First-principles data

Formula, Space group, System, Functional, Remark, Indium-115 isotropic HFC constant [MHz], Anisotropic ¹¹⁵In hyperfine interaction constant b (A∥ = a + 2b) [MHz]
ZnGaInO4, "P2/m, No. 10", "S incorporated on the O sublattice (S_O), Ga and Zn ordered in rows, charge +3, spin 1/2, on the O site with 3 In and 1 Zn at a mean 2.12 Å, about C1 symmetry, nucleus: In with 6 O at 2.14 to 2.23 Å, 4.22 Å from the atom with the most spin", PBEsol on HSE06 geometries, this charge is never the stable one; the isotropic part lacks core polarization, 49.8, 7.86
bixbyite In2O3, -, "Zn incorporated on the In sublattice (Zn_In), charge 0, spin 1/2, on the In site with 6 O at a mean 2.19 Å, about C2 symmetry, nucleus: In with 6 O at 2.17 to 2.22 Å, 4.69 Å from the atom with the most spin, mean of 2 alike", DFT-HSE06, "a lower, rearranged state exists; the isotropic part lacks core polarization", -10.8, 0.23